Calculations on Rh(Nb) Σ11 (113)/[1-10] symmetric tilt grain boundary, fcc Rh host with Nb at the boundary (Rh-site substitution at the loosest site, GB area per solute 0.84 nm²) with r²SCAN (remark: this method missed its lab check) yield an E_seg relative to a substitutional site in bulk Rh (negative if bound) of -0.03 eV.